Calculated properties

| formula | space group | functional | remark | lead of parallel spins over the best other order [meV per magnetic atom] |
|---|---|---|---|---|
| Ni3Sb | Pm-3m | r²SCAN | the magnetic order is undecided | 1 |